DFT results

At the HSE06 at r2SCAN's lattice level, Al substituting for Ga complexed with an O self-interstitial in ZnGaInO4 (space group No. 10) (Ga and Zn ordered in rows, charge +1, C1 but nearly Cs symmetry) shows an O-O bond distance at the defect site of 1.299 Å and an average Al–O bond length over 4 bonds to the defect Al of 1.817 Å.
At the r2SCAN meta-GGA level, an Al substitutional complexed with a Sn substitutional in diamond cubic Si (space group No. 227) (in its lowest form at each charge) (remark: the pair may not be bound) shows a charge-state transition level (0/−) referenced to the VBM of 0.08 eV, a shift per unit pressure of the (0/-1) defect level measured from the valence band edge, E_T − E_V of -1 meV/GPa and a pressure coefficient of the (0/-1) transition level relative to the conduction band, as depth below the CBM of -17 meV/GPa.
According to r2SCAN meta-GGA, an O atom (bonded to 4 Zn; 3.57 Å from the defect) at interstitial H (charge -1; as a hydroxyl; nearest metals Zn at 2.4 Å, In at 2.6 Å, In at 2.8 Å, In at 2.9 Å and In at 3.1 Å) in amorphous oxide with a metal composition of In:Ga:Zn = 5:1:6 (remark: such values missed their lab check; a learned potential made the glass; metals trap two of the electrons, and in HSE06 such forms are almost never as stable as charge +1; includes a lasting rearrangement of the glass) has a ¹⁷O quadrupolar coupling constant C_Q of 1.54 MHz and a quadrupolar asymmetry of 0.84.
According to rev-vdW-DF2, the reaction Al(C2H5)F2* → AlF2* + C2H5* on Al-terminated Al3Ti(110) (remark: this method missed its lab check; the top lies below the separated reactants or products) has an activation barrier relative to the adsorbed reactant of 0.50 eV and a transition-state level on the energy profile, with the gas-phase reactant as zero of -1.42 eV.